| Compound | Case | Theory | Remark | E$_{ads}$ for reactive adsorption from the gas phase (negative if exothermic) [eV] |
|---|---|---|---|---|
| N2O adsorbed on Si(100)-(2×1), with one Cl on each dimer atom | coverage 0.85 per nm², reacted: split into N2 (unbound) and O (on Si), 1 N-O bond opened | ωB97M-V//r2SCAN+rVV10 | not checked against measurements; other products may be lower | -5.49 |
| atomic Cl adsorbed on α-cristobalite SiO2(101) with 4.9 OCH3 per nm² | coverage 0.61 per nm², reacted: CH3Cl (with CH3 from the surface, unbound) | r2SCAN+rVV10 | not checked against measurements; other products may be lower | -0.95 |